Computed values

Calculations on Nb₂WMoSe₈ [Pmm2] with DFT-LDA (remark: doubtful: it includes the strain energy of another functional's geometry) yield an enthalpy of formation of -0.76 eV atom⁻¹.